Relaxed structures from a DFT study of HfCp(NMe2)3 adsorbed on Si0.5Ge0.5(100)-(2×1), with one Cl on each dimer atom

They can include metastable forms and reference structures, such as a clean host or a free molecule. Learned potentials proposed many of the starting structures, and made any amorphous part.

A slab (C11Cl8Ge28H39HfN3Si28), relaxed in r2SCAN+rVV10 with the first 32 atoms held:
118
Lattice="11.0667 0 0 0 11.0667 0 0 0 35" pbc="T T F"
H 3.596 0.844 5.008
H 9.13 0.837 5.006
H 4.705 1.918 5.013
H 10.255 1.961 5.027
H 0.814 3.579 5.035
H 6.37 3.603 5.013
H 1.926 4.693 5.019
H 7.489 4.716 5.039
H 9.122 6.337 5.039
H 3.593 6.367 5
H 4.722 7.495 5.027
H 10.248 7.492 5.04
H 0.82 9.111 5.042
H 6.348 9.117 5.04
H 1.931 10.231 5.012
H 7.464 10.232 5.009
Ge 2.767 0 5.954
Ge 8.3 0 5.954
Si 0 2.767 5.954
Ge 5.533 2.767 5.954
Ge 2.767 5.533 5.954
Si 8.3 5.533 5.954
Si 0 8.3 5.954
Si 5.533 8.3 5.954
Si 1.383 1.383 7.337
Ge 6.917 1.383 7.337
Si 4.15 4.15 7.337
Ge 9.683 4.15 7.337
Si 1.383 6.917 7.337
Si 6.917 6.917 7.337
Ge 4.15 9.683 7.337
Ge 9.683 9.683 7.337
Si 2.724 2.806 8.669
Si 0.046 5.515 8.697
Ge 5.535 5.534 8.717
Ge 2.751 8.282 8.735
Si 8.258 8.301 8.683
Si 5.546 11.048 8.708
Ge 0.001 0.045 8.757
Ge 8.331 2.744 8.778
Ge 4.115 1.383 9.985
Ge 9.661 6.898 9.99
Si 1.364 4.129 10.121
Si 6.938 4.166 10.06
Si 1.399 9.703 10.06
Si 9.715 1.404 10.215
Ge 4.16 6.924 10.208
Ge 6.903 9.667 10.156
Ge 5.537 2.778 11.364
Si 8.28 5.54 11.376
Ge 11.054 8.324 11.368
Si 2.77 11.059 11.375
Si 0.032 2.771 11.567
Ge 2.724 5.497 11.592
Si 5.533 8.309 11.627
Ge 8.337 11.065 11.61
Si 1.434 1.3 12.82
Si 6.966 6.849 12.841
Si 4.1 9.768 12.848
Ge 6.835 1.421 12.922
Ge 4.216 4.101 12.928
Ge 9.653 4.233 12.871
Ge 1.292 6.968 12.926
Si 9.771 9.635 12.892
Si 5.017 0.45 14.117
Ge 3.27 2.185 14.111
Ge 7.757 3.33 14.137
Si 6.035 5.098 14.114
Ge 8.801 7.791 14.084
Ge 2.243 8.886 14.1
Si 0.478 10.616 14.073
Si 10.539 6.049 14.154
Cl 11.046 0.092 15.986
Cl 5.533 5.63 16.032
Cl 5.528 11.012 16.036
Cl 2.729 2.687 16.146
Cl 10.988 5.569 16.092
Cl 8.222 8.331 16.102
Cl 8.247 2.863 16.195
Cl 2.751 8.428 16.151
H 5.646 8.324 17.44
H 8.58 10.815 17.627
H 10.222 9.071 18.04
H 7.851 6.362 18.095
C 5.321 8.337 18.469
H 9.203 5.435 18.744
C 8.31 10.743 18.692
H 7.282 0.021 18.799
H 7.553 4.808 18.896
C 8.159 5.728 18.932
H 5.19 10.516 18.928
H 5.131 6.171 18.97
C 9.872 9.003 19.08
H 8.955 0.387 19.233
N 8.476 9.395 19.197
C 5.046 7.204 19.272
C 5.092 9.493 19.256
H 10.018 7.976 19.42
H 10.524 9.66 19.677
N 8.023 6.423 20.195
Hf 7.106 8.238 20.236
C 4.687 9.077 20.54
C 4.661 7.663 20.555
H 9.502 5.298 21.196
C 8.446 5.589 21.299
H 7.862 4.657 21.352
H 4.405 7.036 21.397
H 4.454 9.728 21.369
H 9.397 8.913 21.753
H 8.326 6.119 22.245
N 7.346 8.686 22.21
C 8.713 8.998 22.6
H 8.798 10.021 22.994
H 5.452 8.487 23.099
H 9.068 8.313 23.384
C 6.474 8.756 23.36
H 6.462 9.765 23.799
H 6.809 8.069 24.151

A slab (C11Cl8Ge28H39HfN3Si28), relaxed in r2SCAN+rVV10 with the first 32 atoms held:
118
Lattice="11.0667 0 0 0 11.0667 0 0 0 35" pbc="T T F"
H 3.596 0.844 5.008
H 9.13 0.837 5.006
H 4.705 1.918 5.013
H 10.255 1.961 5.027
H 0.814 3.579 5.035
H 6.37 3.603 5.013
H 1.926 4.693 5.019
H 7.489 4.716 5.039
H 9.122 6.337 5.039
H 3.593 6.367 5
H 4.722 7.495 5.027
H 10.248 7.492 5.04
H 0.82 9.111 5.042
H 6.348 9.117 5.04
H 1.931 10.231 5.012
H 7.464 10.232 5.009
Ge 2.767 0 5.954
Ge 8.3 0 5.954
Si 0 2.767 5.954
Ge 5.533 2.767 5.954
Ge 2.767 5.533 5.954
Si 8.3 5.533 5.954
Si 0 8.3 5.954
Si 5.533 8.3 5.954
Si 1.383 1.383 7.337
Ge 6.917 1.383 7.337
Si 4.15 4.15 7.337
Ge 9.683 4.15 7.337
Si 1.383 6.917 7.337
Si 6.917 6.917 7.337
Ge 4.15 9.683 7.337
Ge 9.683 9.683 7.337
Si 2.725 2.805 8.668
Si 0.046 5.514 8.697
Ge 5.537 5.532 8.718
Ge 2.753 8.28 8.733
Si 8.259 8.301 8.682
Si 5.546 11.047 8.709
Ge 0.001 0.044 8.757
Ge 8.331 2.744 8.779
Ge 4.115 1.382 9.985
Ge 9.659 6.896 9.989
Si 1.363 4.125 10.119
Si 6.939 4.164 10.062
Si 1.4 9.7 10.057
Si 9.713 1.402 10.215
Ge 4.163 6.924 10.207
Ge 6.905 9.666 10.156
Ge 5.54 2.771 11.366
Si 8.279 5.541 11.378
Ge 11.055 8.321 11.364
Si 2.769 11.054 11.371
Si 0.03 2.768 11.566
Ge 2.725 5.493 11.585
Si 5.538 8.308 11.627
Ge 8.337 11.063 11.614
Si 1.43 1.292 12.816
Si 6.966 6.848 12.846
Si 4.106 9.77 12.845
Ge 6.834 1.416 12.932
Ge 4.219 4.101 12.921
Ge 9.653 4.231 12.868
Ge 1.291 6.96 12.919
Si 9.775 9.63 12.892
Si 5.011 0.449 14.13
Ge 3.266 2.183 14.091
Ge 7.754 3.334 14.134
Si 6.028 5.099 14.121
Ge 8.811 7.784 14.082
Ge 2.252 8.876 14.085
Si 0.483 10.605 14.08
Si 10.545 6.039 14.156
Cl 11.053 0.063 15.998
Cl 5.523 5.609 16.042
Cl 2.682 2.689 16.115
Cl 11.003 5.565 16.091
Cl 8.244 8.328 16.099
Cl 2.795 8.378 16.124
Cl 5.478 11.026 16.064
Cl 8.26 2.876 16.188
H 2.876 5.394 17.404
H 5.877 7.973 17.799
H 5.07 3.466 17.99
H 7.487 6.15 18.044
C 2.553 5.412 18.434
H 6.373 2.453 18.611
H 4.694 1.888 18.701
C 5.338 2.777 18.797
H 2.288 3.252 18.927
H 2.499 7.592 18.897
C 5.619 7.803 18.855
H 4.604 8.168 19.014
C 7.126 5.982 19.069
C 2.236 4.286 19.232
N 5.744 6.406 19.225
C 2.364 6.573 19.224
H 7.235 4.921 19.298
H 6.294 8.436 19.453
H 7.798 6.549 19.735
N 5.205 3.41 20.093
Hf 4.334 5.245 20.199
C 1.868 4.754 20.517
C 1.945 6.166 20.507
H 6.621 2.179 21.058
H 4.953 1.597 21.154
C 5.575 2.506 21.159
H 1.733 6.822 21.338
H 1.591 4.134 21.357
H 6.645 5.709 21.739
H 5.458 2.991 22.128
N 4.58 5.619 22.187
C 5.963 5.839 22.583
H 6.117 6.853 22.982
H 2.676 5.532 23.07
C 3.712 5.732 23.335
H 6.269 5.128 23.366
H 3.763 6.735 23.787
H 4 5.017 24.12
